First-principles data

| Formula | Symmetry | Theory | Remark | Energy of formation [eV per atom] |
|---|---|---|---|---|
| NbPtS4 | P2/m | LDA | - | -0.80 |
| Bi2CaLaO6 | Fm-3m | GGA-PBE | - | -1.59 |
| Co3MoRh3Ti | P-4m2 | GGA-PBEsol | - | -0.29 |
| M-type lutetium tantalate | C2/c | GGA-PBE | - | -3.29 |
| ordered PtPdGe0.5Si1.5 | Pm | GGA-PBE | - | -0.56 |
| Sm2Mn12P7 | P-6 | GGA-PBE | - | -0.68 |
| K2O15V5Y | Cmmm | PBE+U | - | -2.47 |
| AgGaPtSc | F-43m | MACE-MPA-0 (machine-learned potential) | - | -0.56 |
| Pb2ZrTiO6 | P4/mmm | AM05 | - | -2.41 |
| MgO3Pb2 | P4mm | r²SCAN | doubtful: it includes the strain energy of another functional's geometry | -1.65 |
| ordered In0.5Ga0.125Sc0.375N | P3m1 | GGA-PBEsol | - | -0.73 |
| PtReS3Se | P3m1 | PBE+D3(BJ) | - | -0.11 |